[RPBE//rev-vdW-DF2] AlHBr2/W(110) adsorption system (remark: the same calculation in rev-vdW-DF2 missed its lab check on binding energies; some starts fell apart, so it may be short-lived): ΔG_ads (harmonic approximation, 200 °C, 10 Pa) = -0.70 eV, ΔG_ads (harmonic approximation, 300 °C, 10 Pa) = -0.44 eV, ΔG_ads (harmonic approximation, 400 °C, 10 Pa) = -0.18 eV
[r2SCAN+rVV10//rev-vdW-DF2] Al(CH3)F2/Ru(0001) adsorption system (remark: the same calculation in rev-vdW-DF2 missed its lab check on binding energies; some starts fell apart, so it may be short-lived): ΔG_ads (harmonic approximation, 200 °C, 10 Pa) = -0.54 eV, ΔG_ads (harmonic approximation, 300 °C, 10 Pa) = -0.28 eV, ΔG_ads (harmonic approximation, 400 °C, 10 Pa) = -0.02 eV
[rev-vdW-DF2] cyclo-[C(CH2CH3)(SiH3)CHCHCHCH] on Si-terminated NiSi2(111) (remark: this method missed its lab check on binding energies): ΔG_ads (harmonic approximation, 200 °C, 10 Pa) = 0.57 eV, ΔG_ads (harmonic approximation, 300 °C, 10 Pa) = 0.86 eV, ΔG_ads (harmonic approximation, 400 °C, 10 Pa) = 1.15 eV
[rev-vdW-DF2] CH3Cl/C54-TiSi2(111) (Si-terminated) (remark: this method missed its lab check on binding energies): ΔG_ads (harmonic approximation, 200 °C, 10 Pa) = 0.78 eV, ΔG_ads (harmonic approximation, 300 °C, 10 Pa) = 0.99 eV, ΔG_ads (harmonic approximation, 400 °C, 10 Pa) = 1.20 eV
[rev-vdW-DF2] SiF3I adspecies on the Si termination of tetragonal MoSi2(112) (remark: this method missed its lab check on binding energies): ΔG_ads (harmonic approximation, 200 °C, 10 Pa) = 0.85 eV, ΔG_ads (harmonic approximation, 300 °C, 10 Pa) = 1.09 eV, ΔG_ads (harmonic approximation, 400 °C, 10 Pa) = 1.33 eV
[rev-vdW-DF2] NH3 adsorbed on Co/Si-terminated CoSi(100) (remark: this method missed its lab check on binding energies): ΔG_ads (harmonic approximation, 200 °C, 10 Pa) = -0.04 eV, ΔG_ads (harmonic approximation, 300 °C, 10 Pa) = 0.18 eV, ΔG_ads (harmonic approximation, 400 °C, 10 Pa) = 0.41 eV
[RPBE//rev-vdW-DF2] CH2CCHCCH adspecies on the Si-terminated (011) surface of PtSi (cell axes b < a < c) (remark: the same calculation in rev-vdW-DF2 missed its lab check on binding energies): ΔG_ads (harmonic approximation, 200 °C, 10 Pa) = -0.96 eV, ΔG_ads (harmonic approximation, 300 °C, 10 Pa) = -0.67 eV, ΔG_ads (harmonic approximation, 400 °C, 10 Pa) = -0.37 eV
[rev-vdW-DF2] surface-bound SiI2 on silicon-terminated Mo5Si3(110) (remark: this method missed its lab check on binding energies): ΔG_ads (harmonic approximation, 200 °C, 10 Pa) = -1.44 eV, ΔG_ads (harmonic approximation, 300 °C, 10 Pa) = -1.17 eV, ΔG_ads (harmonic approximation, 400 °C, 10 Pa) = -0.90 eV
[optB88-vdW//rev-vdW-DF2] CO/Rh(211) adsorption system (remark: the same calculation in rev-vdW-DF2 missed its lab check on binding energies): ΔG_ads (harmonic approximation, 200 °C, 10 Pa) = -0.96 eV, ΔG_ads (harmonic approximation, 300 °C, 10 Pa) = -0.73 eV, ΔG_ads (harmonic approximation, 400 °C, 10 Pa) = -0.50 eV
[r2SCAN+rVV10//rev-vdW-DF2] cyclo[C(CHCH3)CHCHCHCH] adsorbed on Ni(111) (remark: the same calculation in rev-vdW-DF2 missed its lab check on binding energies): ΔG_ads (harmonic approximation, 200 °C, 10 Pa) = -1.59 eV, ΔG_ads (harmonic approximation, 300 °C, 10 Pa) = -1.29 eV, ΔG_ads (harmonic approximation, 400 °C, 10 Pa) = -1.00 eV
[r2SCAN+rVV10//rev-vdW-DF2] CH3NC(CH3)NCH2 adsorbed on Al/Sc-terminated Al3Sc(111) (remark: the same calculation in rev-vdW-DF2 missed its lab check on binding energies): ΔG_ads (harmonic approximation, 200 °C, 10 Pa) = -1.86 eV, ΔG_ads (harmonic approximation, 300 °C, 10 Pa) = -1.57 eV, ΔG_ads (harmonic approximation, 400 °C, 10 Pa) = -1.27 eV
[r2SCAN+rVV10//rev-vdW-DF2] CH3CCCCH/Mo(110) adsorption system (remark: the same calculation in rev-vdW-DF2 missed its lab check on binding energies): ΔG_ads (harmonic approximation, 200 °C, 10 Pa) = -4.74 eV, ΔG_ads (harmonic approximation, 300 °C, 10 Pa) = -4.43 eV, ΔG_ads (harmonic approximation, 400 °C, 10 Pa) = -4.14 eV
[rev-vdW-DF2] AlCl/Ir(111) adsorption system (remark: this method missed its lab check on binding energies): ΔG_ads (harmonic approximation, 200 °C, 10 Pa) = -2.38 eV, ΔG_ads (harmonic approximation, 300 °C, 10 Pa) = -2.14 eV, ΔG_ads (harmonic approximation, 400 °C, 10 Pa) = -1.91 eV
[r2SCAN+rVV10//rev-vdW-DF2] C2H4 on Co/Si-terminated CoSi2(110) (remark: the same calculation in rev-vdW-DF2 missed its lab check on binding energies): ΔG_ads (harmonic approximation, 200 °C, 10 Pa) = -0.34 eV, ΔG_ads (harmonic approximation, 300 °C, 10 Pa) = -0.08 eV, ΔG_ads (harmonic approximation, 400 °C, 10 Pa) = 0.18 eV
[optB88-vdW//rev-vdW-DF2] Al(CH3CH(CH2)CH3)2Br adsorbed on Al-terminated γ-TiAl(110) (remark: the same calculation in rev-vdW-DF2 missed its lab check on binding energies; some starts fell apart, so it may be short-lived): ΔG_ads (harmonic approximation, 200 °C, 10 Pa) = -0.09 eV, ΔG_ads (harmonic approximation, 300 °C, 10 Pa) = 0.21 eV, ΔG_ads (harmonic approximation, 400 °C, 10 Pa) = 0.51 eV
[RPBE//rev-vdW-DF2] surface-bound Ta(CH3O)5 on aluminum-terminated Al3Ta(110) (remark: the same calculation in rev-vdW-DF2 missed its lab check on binding energies; some starts fell apart, so it may be short-lived): ΔG_ads (harmonic approximation, 200 °C, 10 Pa) = 0.29 eV, ΔG_ads (harmonic approximation, 300 °C, 10 Pa) = 0.62 eV, ΔG_ads (harmonic approximation, 400 °C, 10 Pa) = 0.95 eV
[RPBE//rev-vdW-DF2] adsorbed F atom on NiSi(111) with mixed Ni–Si termination (remark: the same calculation in rev-vdW-DF2 missed its lab check on binding energies): ΔG_ads (harmonic approximation, 200 °C, 10 Pa) = -4.19 eV, ΔG_ads (harmonic approximation, 300 °C, 10 Pa) = -3.98 eV, ΔG_ads (harmonic approximation, 400 °C, 10 Pa) = -3.78 eV
[r2SCAN+rVV10//rev-vdW-DF2] SiF2 adsorbed on Si-terminated Mo3Si(110) (remark: the same calculation in rev-vdW-DF2 missed its lab check on binding energies): ΔG_ads (harmonic approximation, 200 °C, 10 Pa) = -1.03 eV, ΔG_ads (harmonic approximation, 300 °C, 10 Pa) = -0.78 eV, ΔG_ads (harmonic approximation, 400 °C, 10 Pa) = -0.53 eV
[rev-vdW-DF2] CH3CHNCH3/Cu(111) adsorption system (remark: this method missed its lab check on binding energies): ΔG_ads (harmonic approximation, 200 °C, 10 Pa) = 0.50 eV, ΔG_ads (harmonic approximation, 300 °C, 10 Pa) = 0.74 eV, ΔG_ads (harmonic approximation, 400 °C, 10 Pa) = 0.98 eV
[rev-vdW-DF2] surface-bound AlF3 on aluminum-terminated Al3Ti(110) (remark: this method missed its lab check on binding energies): ΔG_ads (harmonic approximation, 200 °C, 10 Pa) = -0.89 eV, ΔG_ads (harmonic approximation, 300 °C, 10 Pa) = -0.63 eV, ΔG_ads (harmonic approximation, 400 °C, 10 Pa) = -0.39 eV
[rev-vdW-DF2] TaF5 adsorbate on an ε-TaN(10-11) slab with N termination (remark: this method missed its lab check on binding energies; some starts fell apart, so it may be short-lived): ΔG_ads (harmonic approximation, 200 °C, 10 Pa) = -1.91 eV, ΔG_ads (harmonic approximation, 300 °C, 10 Pa) = -1.62 eV, ΔG_ads (harmonic approximation, 400 °C, 10 Pa) = -1.34 eV
[rev-vdW-DF2] Cl atom adsorbed on the Si-terminated NbSi2(10-12) surface (remark: this method missed its lab check on binding energies): ΔG_ads (harmonic approximation, 200 °C, 10 Pa) = -2.71 eV, ΔG_ads (harmonic approximation, 300 °C, 10 Pa) = -2.50 eV, ΔG_ads (harmonic approximation, 400 °C, 10 Pa) = -2.30 eV
[r2SCAN+rVV10//rev-vdW-DF2] CH3NCH2 on Al/Co-terminated CoAl(110) (remark: the same calculation in rev-vdW-DF2 missed its lab check on binding energies; the slab's lower magnetic state isn't used): ΔG_ads (harmonic approximation, 200 °C, 10 Pa) = -1.01 eV, ΔG_ads (harmonic approximation, 300 °C, 10 Pa) = -0.73 eV, ΔG_ads (harmonic approximation, 400 °C, 10 Pa) = -0.45 eV
[optB88-vdW//rev-vdW-DF2] HBr on Si-terminated TiSi(210) (b < c < a setting) (remark: the same calculation in rev-vdW-DF2 missed its lab check on binding energies): ΔG_ads (harmonic approximation, 200 °C, 10 Pa) = 0.50 eV, ΔG_ads (harmonic approximation, 300 °C, 10 Pa) = 0.71 eV, ΔG_ads (harmonic approximation, 400 °C, 10 Pa) = 0.91 eV
[r2SCAN+rVV10//rev-vdW-DF2] Al(N(CH3)2)2(Me-amd) adsorbed on Al/Ir-terminated IrAl(110), Me-amd: N,N'-dimethylacetamidinate (remark: the same calculation in rev-vdW-DF2 missed its lab check on binding energies): ΔG_ads (harmonic approximation, 200 °C, 10 Pa) = -1.16 eV, ΔG_ads (harmonic approximation, 300 °C, 10 Pa) = -0.77 eV, ΔG_ads (harmonic approximation, 400 °C, 10 Pa) = -0.37 eV
[rev-vdW-DF2] Rh(acac)3 adsorbed on Al/Rh-terminated RhAl(110), acac: acetylacetonate (remark: this method missed its lab check on binding energies): ΔG_ads (harmonic approximation, 200 °C, 10 Pa) = 0.56 eV, ΔG_ads (harmonic approximation, 300 °C, 10 Pa) = 0.91 eV, ΔG_ads (harmonic approximation, 400 °C, 10 Pa) = 1.26 eV
[optB88-vdW//rev-vdW-DF2] NiCp(NO) adsorbed on Ni-terminated δ-Ni2Si(100) (axes b < a < c) (remark: the same calculation in rev-vdW-DF2 missed its lab check on binding energies): ΔG_ads (harmonic approximation, 200 °C, 10 Pa) = -1.55 eV, ΔG_ads (harmonic approximation, 300 °C, 10 Pa) = -1.27 eV, ΔG_ads (harmonic approximation, 400 °C, 10 Pa) = -1.00 eV
[rev-vdW-DF2] SiHF3 adsorbed on Ru/Si-terminated CsCl-type RuSi(110) (remark: this method missed its lab check on binding energies; a pose with a barely broken bond is lower; some starts fell apart, so it may be short-lived): ΔG_ads (harmonic approximation, 200 °C, 10 Pa) = 0.90 eV, ΔG_ads (harmonic approximation, 300 °C, 10 Pa) = 1.11 eV, ΔG_ads (harmonic approximation, 400 °C, 10 Pa) = 1.32 eV
[optB88-vdW//rev-vdW-DF2] CpH adsorbed on Si-terminated MnP-type RhSi(011) (axes b < a < c) (remark: the same calculation in rev-vdW-DF2 missed its lab check on binding energies): ΔG_ads (harmonic approximation, 200 °C, 10 Pa) = -0.32 eV, ΔG_ads (harmonic approximation, 300 °C, 10 Pa) = -0.03 eV, ΔG_ads (harmonic approximation, 400 °C, 10 Pa) = 0.25 eV